tetragonal Ru2LaBaGe2 (P4mm, tetragonal) was studied in SOGGA, where its density of states within about 0.4 eV of the Fermi energy equals 0.671 states/eV per atom.